First-principles data

- In2AlGaSe4 (space group #121): PET-MAD-S 1.6 (machine-learned potential) lowest optical phonon at the zone centre (negative if imaginary) -37.60 cm⁻¹
- AlLaNi2As2 (space group #164): SevenNet-0 (machine-learned potential) lowest optical phonon at the zone centre (negative if imaginary) 56.86 cm⁻¹